rock-salt ZrN: theory against experiment

C11. Calculations give 577 GPa with DFT-HSE06, 590.7 GPa with AM05, 592 GPa with r2SCAN0, 533.7 GPa with PW91, 623.2 GPa with DFT (LDA), 565 GPa with optB86b-vdW, 587 GPa with PBE0, 561 GPa with OFR2, 563.5 GPa with vdW-DF3-opt2, 589.3 GPa with DFT-PBEsol, 559.5 GPa with DFT-r2SCAN, 533.4 GPa with DFT-PBE, 569.6 GPa with r2SCAN+D3(BJ)-ATM and 509.8 GPa with revPBE. In the lab it is 471 GPa (rock salt).

Band gap. Calculations give 0.00 eV with rSCAN, 0.00 eV with DFT-PBE, 0.00 eV with RPBE+SOC, 0.00 eV with DFT-r2SCAN, 0.00 eV with r2SCAN+rVV10, 0.00 eV with DFT-HSE06, 0.00 eV with AM05, 0.00 eV with r2SCAN+D3(BJ), 0.00 eV with vdW-DF3-opt1, 0.00 eV with vdW-DF3-opt2, 0.00 eV with PW91+SOC, 0.00 eV with DFT (LDA), 0.00 eV with HSEsol and 0.00 eV with DFT-PBEsol. Measurements give 0 eV (NaCl type, a metal, no gap).

Superconducting temperature. Calculations give 14 K with DFT-r2SCAN, 15 K with r2SCAN, by McMillan's formula, 13.6 K with isotropic Eliashberg theory in r2SCAN, 8.9 K with anisotropic Eliashberg theory in PBEsol, 8.4 K with isotropic Eliashberg theory in PBEsol, 14.3 K with anisotropic Eliashberg theory in r2SCAN and 15 K with r2SCAN, by Allen and Dynes formula. Measurements give 9.8 K (B1 (NaCl), maximum reported, may be off-stoichiometric) and 9.45 K.